## RuAl₂Sn₄ in Pmma
r2SCAN results
total magnetic moment per atom: 0.00 Bohr magnetons per atom

## AlVSiBO6 in C2
r2SCAN+U results
total magnetic moment per atom: 0.00 Bohr magnetons per atom

## Ba₂RuO₆ in Imm2
r2SCAN results
remark: the magnetic order is undecided
total magnetic moment per atom: 0.22 Bohr magnetons per atom

## AgCu₃S₈ in R-3
r2SCAN+rVV10 results
total magnetic moment per atom: 0.00 Bohr magnetons per atom

## α-WO₃ in P4/ncc
r2SCAN+rVV10 results
total magnetic moment per atom: 0.00 Bohr magnetons per atom

## KLaSi in Pmmn
r2SCAN results
total magnetic moment per atom: 0.00 Bohr magnetons per atom

## MnV2O4 in I41/a
r2SCAN+U results
total magnetic moment per atom: 0.14 Bohr magnetons per atom
lab value: MnV2O4 (spinel, Fd-3m): saturation moment per atom = 0.293 μB (4 K)

## CuNi₂CrO₆ in P-1
r2SCAN+U results
remark: the magnetic order is undecided
total magnetic moment per atom: 0.15 Bohr magnetons per atom